Simulation summary

Rb2KTlI4 (space group P2/m, monoclinic), -2.4% uniaxial strain parallel to [100] by r2SCAN meta-GGA -> elastic strain energy 0.872 meV atom⁻¹, σ_uniaxial (tensile > 0) -0.238 GPa
AgBeAs (space group P63/mmc) by HSE06 hybrid DFT -> theoretical min. direct gap 1.235 eV
Ga3Al2AsSb4 (space group Imm2, orthorhombic) by DFT (PBEsol) -> ΔHf -0.15 eV per atom
Mo3Ir (space group Pm-3n), at 2.5 GPa by MACE-MPA-0 (machine-learned potential) (remark: without LO-TO splitting) -> ω_max(Γ) 171 cm⁻¹
NbCuSn (space group P63/mmc, hexagonal) by r2SCAN meta-GGA (remark: without LO-TO splitting) -> ω_max(Γ) 212 cm⁻¹
TiSHI (space group R3m, rhombohedral) by DFT-LDA -> B0 57 GPa
Al7P4Sb3 (space group R3, rhombohedral) by DFT (PBEsol) -> B0 70 GPa
ThCr2Si2-type BaRu2As2 by DFT (PBEsol) -> N(E) within ~0.2 eV of EF 0.345 states/eV per atom, arithmetic mean of the Voigt and Reuss shear moduli 45.35 GPa, modulus of elasticity (Hill average) 115.8 GPa, second-order elastic constant C11 180.6 GPa, second-order elastic constant C12 76.71 GPa, second-order elastic constant C13 58.86 GPa
Zr3SSeTe4 (space group P3m1, trigonal), -1% (0001) biaxial strain by rVV10 -> atomic volume 28.7 Å^3/atom
ScZn2 (space group P-62m, hexagonal) by HSEsol -> N(E) within ~0.4 eV of EF 0.378 states/eV per atom
NaLiNi2O4 (space group P-1) by DFT (PBEsol) (remark: doubtful: two programs disagree under PBEsol) -> spin polarisation near the Fermi level 58.01 %
Zr2AuCu (space group P4/mmm, tetragonal) by DFT-LDA -> ΔHf -0.35 eV per atom
Ni2Ga2Sn (space group P-3m1, trigonal) by DFT (PBEsol) -> basal-plane ρλ 13.22 10⁻¹⁶ Ω m², ρλ along the c-axis 19.16 10⁻¹⁶ Ω m², polycrystalline Poisson's ratio ν (Hill average) 0.312, vL (polycrystal) 4.775 km s⁻¹, vt (polycrystal) 2.494 km s⁻¹, Debye temperature from elastic constants 336.1 K
stannite Cu2HgSnTe4 by B3LYP -> theoretical Eg 0.62 eV
CuMo5 (space group Cmmm, orthorhombic) by optB86b-vdW -> N(E) within ~0.2 eV of EF 1.089 states/eV per atom
MnAlSn (space group I4mm) by PET-OMat-S (machine-learned potential) -> arithmetic mean of the Voigt and Reuss shear moduli 66.55 GPa, modulus of elasticity (Hill average) 172.9 GPa, second-order elastic constant C11 211.2 GPa, second-order elastic constant C12 123.9 GPa, second-order elastic constant C13 114.2 GPa, second-order elastic constant C33 172.4 GPa
La3P2S (space group P-3m1, trigonal) by r2SCAN meta-GGA -> atomic volume 27.2 Å^3/atom
BeZnS2 (space group P-4m2), +3% biaxial strain in the (001) plane by PBE0 -> theoretical min. direct gap 4.862 eV
WMoRuNi (space group Pmm2, orthorhombic) by r2SCAN meta-GGA -> ΔHf 0.08 eV per atom
Sn3Zn2SeSTe3 (space group Cm, monoclinic) by HSE06 hybrid DFT -> atomic volume 31.4 Å^3/atom
AlSc2In2N5 (space group Imm2, orthorhombic) by r2SCAN meta-GGA -> ΔHf -1.03 eV per atom
Pd2AgSn2 (space group P-3m1, trigonal) by BEEF-vdW -> atomic volume 21.0 Å^3/atom
Nb8AsP7 (space group Cmm2), at 6 GPa by N12 -> N(E) within ~0.4 eV of EF 0.221 states/eV per atom
Sc2CuAl (space group P4/mmm, tetragonal) by vdW-DF2 -> atomic volume 19.1 Å^3/atom